Simulation summary

MgPdAgZn (F-43m) by DFT (r2SCAN) (remark: metallic, and in good metals electrons carry most of the heat) => carrier thermal conductivity at 300 K according to the Wiedemann–Franz law 130 W/mK, B/G 3.57, P-wave velocity V$_P$ 4.28 km/s, transverse elastic wave velocity v$_t$ 1.93 km/s, average elastic wave velocity v$_m$ 2.18 km/s, Debye characteristic temperature 260 K, κ$_{min}$ 0.73 W/mK